DFT results

Within DFT (PBEsol), Li₂HfGe₂ (lithium hafnium germanide) (I4/mmm, tetragonal) is found to have a formation enthalpy of -0.39 eV per atom.
Within r²SCAN+U, Cs₇Mo₃O₁₃ (cesium molybdenum oxide) (P1̄, triclinic) is found to have a formation enthalpy of -2.09 eV per atom.
Within DFT (r2SCAN), Ti₂₈Au₁₂Si₂C₂₁ (P1, triclinic) is found to have a formation enthalpy of -0.81 eV per atom.
Within DFT (r2SCAN), TaWCoPb (I4/mmm) is found to have a formation enthalpy of 0.02 eV per atom.
Within r²SCAN+rVV10, HgZn3S4 (P-43m) is found to have a formation enthalpy of -0.76 eV per atom.
Within DFT (r2SCAN), Ba5Sr7Sc2In2Ir4O24 (P2) (no spin) is found to have a formation enthalpy of -2.53 eV per atom.
As measured, HfSiO4 (I41/amd) has a formation enthalpy of -2050.6 kJ/mol, or -3.5422 eV/atom (hafnon (zircon structure), 298 K, drop solution calorimetry). Within DFT (r2SCAN), hafnium silicate (HfSiO₄) (I4₁/amd, tetragonal) is found to have a formation enthalpy of -3.45 eV per atom.
Within hybrid DFT (HSE06), Ta2VO6 (I41/amd) is found to have a formation enthalpy of -2.81 eV per atom.
Na₂Sr₃NdCuZn₄Si₅ (P6₃mc, hexagonal) was studied in r²SCAN+rVV10, where its formation enthalpy equals -0.44 eV per atom.
Within DFT (PBEsol), Ca2Th3Ge3 (P63/mcm) is found to have a formation enthalpy of -0.56 eV per atom.
full-Heusler Co₂HfSi was studied in DFT (r2SCAN), where its formation enthalpy equals -0.57 eV per atom.
Within DFT (r2SCAN), Sc₂Zr₃C₃O₃ (P2₁/m, monoclinic) is found to have a formation enthalpy of -2.15 eV per atom.
Within DFT (r2SCAN), Zr6RhGa2 (P-62m) is found to have a formation enthalpy of -0.54 eV per atom.
Within hybrid DFT (HSE06), Y₁₁Bi₄InS₂₄ (yttrium bismuth indium sulfide) (P1̄, triclinic) is found to have a formation enthalpy of -1.72 eV per atom.
Zn₁₅Ti₁₆RuO₄₈ (zinc titanium ruthenium oxide) (R3, rhombohedral) was studied in r²SCANh, where its formation enthalpy equals -2.66 eV per atom.
Within DFT (r2SCAN), NiPd₃Si₄ (nickel palladium silicide) (C2/m, monoclinic) is found to have a formation enthalpy of -0.36 eV per atom.
La₆XeO₁₂ (R3̄, rhombohedral) was studied in r²SCAN+rVV10, where its formation enthalpy equals -2.84 eV per atom.
Mg8Hg23BPS31 (Cm) was studied in HSEsol, where its formation enthalpy equals -0.56 eV per atom.
zirconium(IV) nitride (Zr₃N₄) (R3̄m, rhombohedral) was studied in DFT (r2SCAN), where its formation enthalpy equals -1.76 eV per atom.
Within DFT (r2SCAN), Ti4Mn3Fe3Ni2 (P-6m2) is found to have a formation enthalpy of -0.20 eV per atom.
MnAu₃Sn₄ intermetallic (Cmce, orthorhombic) was studied in DFT (r2SCAN), where its formation enthalpy equals -0.10 eV per atom.
Experimentally, Mo3C2 (phase not stated) has a formation enthalpy of -64 kJ/mol, or -0.133 eV/atom. Mo₃C₂ (molybdenum carbide) (Pnma, orthorhombic) was studied in DFT (r2SCAN), where its formation enthalpy equals -0.01 eV per atom.
In experiments on MoO3 (orthorhombic MoO3 type, Pnma), the formation enthalpy is -180.3 kcal/mol (298 K). β-molybdenum trioxide was studied in r²SCAN+U, where its formation enthalpy equals -1.90 eV per atom.
Within DFT (r2SCAN), Sc₆(CN₂)₃N₄ (C2/m, monoclinic) is found to have a formation enthalpy of -1.36 eV per atom.